Calculated properties

formula & symmetry & theory & energy of formation [eV/atom] \\
\hline
SiGeCO6 & No. 3 & DFT-PBEsol & -1.77 \\